First-principles data

With r²SCAN, we obtain for a (11-20) slab of Ga4AlP3As2 [#160] (3.9 Å slab) an electron affinity χ of 3.6 eV.
With N12-SX, we obtain for a (110) slab of MgCu2SiS2Se2 [#42] (8.3 Å slab) an electron affinity χ of 4.1 eV.
Calculations on a (100) slab of In2PSb [#5] (4.4 Å slab) with LDA yield an electron affinity χ of 3.9 eV.
With r²SCAN, we obtain for the (001) surface of Ge2Si3 [C2/c] (15.5 Å film, hydrogen-capped) an electron affinity χ of 3.6 eV.
With SCAN+rVV10, we obtain for the (100) surface of Ba4As2O [I4mm] (12.6 Å film) an electron affinity χ of 2.2 eV.
With optB88-vdW, we obtain for the (010) surface of Cs2Tl3Cl5 [C2/m] (9.1 Å film) an electron affinity χ of 1.6 eV.
With r2SCAN+SOC, we obtain for the (110) surface of SnGe2 [Cmcm] (8.2 Å film, hydrogen-capped) an electron affinity χ of 3.5 eV.
With HSE06, we obtain for a (010) slab of In4AlP2As3 [#8] (6.3 Å slab) an electron affinity χ of 4.4 eV.